Simulation summary

- HfGeSi (Fdd2): r2SCAN+rVV10 density ρ 9.29 g/cc, energy above the convex hull of competing phases 112 meV atom⁻¹, E_coh 5.66 eV per atom, electronic density of states at the Fermi level N(EF) 0.29 per eV per atom
- Tl₄BaTe₇ (C2): r2SCAN+rVV10 density ρ 7.01 g/cc, energy above the convex hull of competing phases 105 meV atom⁻¹, E_coh 2.87 eV per atom
- BaS₂ (C2/c): r2SCAN meta-GGA density ρ 3.74 g/cc, energy above the convex hull of competing phases -8 meV atom⁻¹, E_coh 4.32 eV per atom; vs measured: density 3.84 g/cm³ (YbS2 type, single crystal, X-ray density, X-ray diffraction)
- K₂LiVO₄ (P2₁2₁2₁): DFT (PBEsol) density ρ 2.61 g/cc
- BiSnTe₃ (R-3): r2SCAN+rVV10 density ρ 6.60 g/cc, energy above the convex hull of competing phases 41 meV atom⁻¹, E_coh 2.92 eV per atom
- YBiZrO4Se (R3m): r2SCAN+rVV10 density ρ 7.24 g/cc, energy above the convex hull of competing phases 160 meV atom⁻¹, E_coh 6.11 eV per atom
- WRuB₄ (P-6m2): r2SCAN meta-GGA density ρ 9.86 g/cc, energy above the convex hull of competing phases 43 meV atom⁻¹, electronic density of states at the Fermi level N(EF) 0.32 per eV per atom
- Hf₃Be₂C₄ (Pnnm): r2SCAN meta-GGA density ρ 9.93 g/cc, energy above the convex hull of competing phases 268 meV atom⁻¹, E_coh 6.93 eV per atom, electronic density of states at the Fermi level N(EF) 0.02 per eV per atom